Simulation summary

RbBiF$_{6}$ (space group R$\bar{3}$, no. 148) / r2SCAN, of the electrons alone, at long wavelengths / refractive index 1.489 / birefringence 0.018
CsVWO$_{6}$ (space group C2, no. 5) / r2SCAN, of the electrons alone, at long wavelengths / refractive index 2.250 / birefringence 0.158
YPO$_{4}$ (space group Cmcm, no. 63) / r2SCAN, of the electrons alone, at long wavelengths / refractive index 1.701 / birefringence 0.040; vs observed: YPO4 (xenotime): refractive index = 1.72 (at 589 nm, mineral); YPO4 (xenotime, I41/amd): size of the birefringence = 0.095 (at 589 nm)
SrAlTcO$_{6}$ (space group P312, no. 149) / r2SCAN, of the electrons alone, at long wavelengths / refractive index 2.113 / birefringence 0.260
Na3WN3 (space group Cc) / r2SCAN, of the electrons alone, at long wavelengths / refractive index 2.053 / birefringence 0.211
LiF (space group P6$_{3}$/mmc, no. 194) / r2SCAN, of the electrons alone, at long wavelengths / refractive index 1.411 / birefringence 0.001; vs observed: LiF (Fm-3m): refractive index = 1.39 (average index)
AgPbO$_{2}$ (space group C2/m, no. 12) / r2SCAN, of the electrons alone, at long wavelengths / refractive index 2.597 / birefringence 0.543
Li$_{3}$PS$_{4}$ (space group R3m, no. 160) / r2SCAN, of the electrons alone, at long wavelengths / refractive index 2.106 / birefringence 0.001